formula & symmetry & system & method & result \\
\hline
Na2Cu4S3 & C2/m & - & r²SCAN & ΔE$_{f}$ -0.62 eV per atom \\
Tl$_{3}$TaTe$_{2}$Se$_{2}$ & #42 & - & HSE06+D3 & computed VBM–CBM gap 1.51 eV \\
LaRh3B2 & P6/mmm & interstitial H & r²SCAN & binding energy for single-H insertion -0.55 eV; lattice volume expansion due to a single hydrogen interstitial 3.6 Å3; difference in total cell magnetic moment (with minus without one interstitial H atom) 0.00 μ_B \\
spinel MgRh2O4 & Fd-3m & - & r²SCAN & density 6.26 g/cm³; energy relative to competing phases -8 meV per atom; cohesive energy of the solid 4.92 eV per atom \\